[rev-vdW-DF2 with spin-orbit coupling] AbA CaC AcA-stacked MoS₂/WS₂/MoS₂ heterotrilayer (bottom layer first), stacking written from the bottom layer up, anion sites capitalized, lattice mismatch fully accommodated by strain (remark: not checked against measurements): valence-band maximum (VBM) at Γ vs. vacuum above the slab = -5.497 eV, layer-projected weight of the valence band maximum (VBM) on layer 1 from the bottom = 22 %, layer-projected weight of the valence band maximum (VBM) on layer 2 from the bottom = 63 %, layer-projected weight of the valence band maximum (VBM) on layer 3 from the bottom = 15 %, EC − E_vac,top at 0.53 of the Γ→K path = -4.463 eV, layer 1 character of the conduction-band minimum (bottom layer = 1) = 22 %
[DFT-r2SCAN] amorphous multicomponent oxide with In, Ga and Zn cations in a mole ratio of 4:2:3, O atom (bonded to 2 In and 1 Ga; 2.57 Å from the defect) at interstitial H (charge -1; as H on metal; nearest metals In at 1.8 Å, Zn at 1.8 Å, Ga at 2.8 Å, In at 2.9 Å and Zn at 3.0 Å) (remark: such values missed their lab check; a learned potential made the glass; usually not the lowest form at this charge): electric quadrupole coupling constant C_Q of the O-17 nucleus = 4.91 MHz, EFG tensor asymmetry = 0.76